Simulation summary

Calculations on a 2D form of VSnS4 in C2/m (layer count 2) with HSE06+D3(BJ) (remark: doubtful) yield a conduction band minimum below the vacuum level of 6.2 eV.
Calculations on a neutral Sc vacancy (10-fold site) in Sc7NiI12 in R-3 (40-atom cell) with r2SCAN+rVV10 yield a total spin moment ms of the cell of 1 μ_B and a maximum local spin moment of 0.508 μ_B.
Calculations on Ga2ScIn3N6 in P1 with DFT (PBEsol) (remark: doubtful: it relaxed to a cell whose proportions differ from the given one's by over 8%) yield a cell volume per atom of 14 A^3/atom.
With r2SCAN meta-GGA, we obtain for KLiZnTe2 in I-4m2 a cell volume per atom of 29 A^3/atom.
With optB88-vdW, we obtain for a neutral La vacancy (next to 16 Al) in La2AuAl7 in P4mm (40-atom cell, from the pure elements) (remark: doubtful: it includes the strain energy of another functional's geometry) a ΔEf of 3.3 eV.
With DFT (PBEsol), we obtain for a thin (110)-oriented layer of Sr3Pd2Ge4 (~8 Å thick, indexed on the ordered crystal's axes, outermost Pd replaced by Cu) an E_vac − EF of 3.4 eV.
With r2SCAN meta-GGA, we obtain for the point defect Mo_As in enargite Cu3AsS4 (1 out of 4) a substitution energy of -1.1 eV.
With r2SCAN meta-GGA, we obtain for HfTi2In in P4/mmm a N(E) within ~0.4 eV of EF of 1.108 states/eV per atom.
With r2SCAN meta-GGA, we obtain for an AcZnAsO(100) slab in P4/nmm (8.3 Å thin film) a conduction band minimum below the vacuum level of 2.4 eV.
Calculations on Mo6NiRh in Pm-3 with DFT (PBEsol) yield a cell volume per atom of 15 A^3/atom.
With r2SCAN meta-GGA, we obtain for an IrCoAl2(110) slab in P4/mmm (6.2 Å thin film) a net magnetization of 0.2 μB/atom.
With r2SCAN meta-GGA, we obtain for the point defect O_i (q = 0) in Hf10In3Sb3 in P-62m (32-site supercell) a N(E) within ~0.4 eV of EF of 0.540 states/eV per atom.